DFT results

When Ag₃SbCl₈ (space group C222) is calculated with r²SCAN+rVV10 shifted to the HSE06 gap, the index of refraction for a-polarized light (589 nm) is 1.80, the refractive index nb at 589 nm is 2.11 and the refractive index along the c axis at 589 nm is 1.70. When LiTlCuF₆ (space group P-31c) is calculated with r²SCAN shifted to the HSE06 gap, the ordinary-ray index of refraction at a wavelength of 589 nm is 1.65 and the refractive index along the c axis at 589 nm is 1.66.